## Cd3Zn3S4Se2 (P3m1), neutral Cd vacancy (site 3 of 3), 36-atom cell
TASK results
remark: doubtful
net spin moment of the cell: 0.221 μB
largest spin moment on one atom: 0.047 μB